Calculated properties

At the r2SCAN level, Ga3Pd2La (P6/mmm) shows a total magnetic moment per atom of 0.00 μ_B/atom.
At the r2SCAN+rVV10 level, TlMgCl3 (R-3) shows a total magnetic moment per atom of 0.00 μ_B/atom.
According to vdW-DF-cx, HgBaI (R-3m) has a total magnetic moment per atom of 0.00 μ_B/atom.
At the r2SCAN level, BeNiMg2Si2 (Pmn21) shows a total magnetic moment per atom of 0.00 μ_B/atom.
At the r2SCAN+rVV10 level, NaRh2ZnAs (I4/mmm) shows a total magnetic moment per atom of 0.00 μ_B/atom.
According to r2SCAN, matlockite-type CaBrF has a total magnetic moment per atom of 0.00 μ_B/atom.
At the r2SCAN level, Ni4SnBi (I4/mmm) shows a total magnetic moment per atom of 0.00 μ_B/atom.
At the r2SCAN level, LiPN2 (I-42d) shows a total magnetic moment per atom of 0.00 μ_B/atom.
According to r2SCAN, Nd4CaS5F4 (P4/nmm) (remark: 4f moments left out) has a total magnetic moment per atom of 0.00 μ_B/atom.
According to r2SCAN, TlNaO2 (R-3m) has a total magnetic moment per atom of 0.00 μ_B/atom.
At the r2SCAN level, Al3Sr (Cmcm) shows a total magnetic moment per atom of 0.00 μ_B/atom.
According to r2SCAN+rVV10, LiKS (P4/nmm) has a total magnetic moment per atom of 0.00 μ_B/atom.
At the r2SCAN+rVV10 level, Gd2SnI2 (P-3m1) shows a total magnetic moment per atom of 0.00 μ_B/atom.
According to r2SCAN, TiCuLiF6 (P312) has a total magnetic moment per atom of 0.00 μ_B/atom.
At the r2SCAN level, Tb5Al4C6H2 (R-3m) (remark: 4f moments left out) shows a total magnetic moment per atom of 0.00 μ_B/atom.
At the r2SCAN level, GaIn3Ir4B2 (Cm) shows a total magnetic moment per atom of 0.00 μ_B/atom.
At the r2SCAN+rVV10 level, Bi2O2S (Pnnm) shows a total magnetic moment per atom of 0.00 μ_B/atom.
At the r2SCAN level, CrCa18S19 (P-1) (remark: the magnetic order is undecided) shows a total magnetic moment per atom of 0.11 μ_B/atom.
At the r2SCAN level, LaIrP (I41md) shows a total magnetic moment per atom of 0.00 μ_B/atom.
According to r2SCAN, Ca2PO4I (P21/c) has a total magnetic moment per atom of 0.00 μ_B/atom.
According to r2SCAN+rVV10, ZrNbTe4 (C2/m) has a total magnetic moment per atom of 0.00 μ_B/atom.
At the r2SCAN level, FeB-type YNi (Pnma) shows a total magnetic moment per atom of 0.00 μ_B/atom.
According to r2SCAN+rVV10, MgLi2Cl4 (Imma) has a total magnetic moment per atom of 0.00 μ_B/atom.
At the r2SCAN+rVV10 level, HgLu2S4 (P2/c) shows a total magnetic moment per atom of 0.00 μ_B/atom.
At the r2SCAN level, TlPdLa (P-62m) shows a total magnetic moment per atom of 0.00 μ_B/atom.
According to r2SCAN+rVV10, AlSbO4 (P21212) has a total magnetic moment per atom of 0.00 μ_B/atom.
According to r2SCAN+rVV10, HgRuHf4 (P4/mmm) has a total magnetic moment per atom of 0.00 μ_B/atom.
According to r2SCAN, Cu3AcCa3Si3 (P21/m) has a total magnetic moment per atom of 0.00 μ_B/atom.
At the r2SCAN+rVV10 level, ScCsTe2 (P63/mmc) shows a total magnetic moment per atom of 0.00 μ_B/atom.
According to optB86b-vdW, InK2O (P-3m1) has a total magnetic moment per atom of 0.00 μ_B/atom.
At the r2SCAN level, Pd6YCa (Pmma) shows a total magnetic moment per atom of 0.00 μ_B/atom.
At the r2SCAN level, BiPbCsF6 (P21/m) shows a total magnetic moment per atom of 0.00 μ_B/atom.